Simulation summary

When a sheet of InGa5Se3Te2S is calculated with WC (remark: doubtful: it includes the strain energy of another functional's geometry), the energy of mixing from In6Se3Te2S and Ga6Se3Te2S as such sheets is 11.01 meV/atom.